DFT results

formula	symmetry	functional	volume [Å³ per atom]
TaRh3Ge3	Ia-3d	r²SCAN	15.9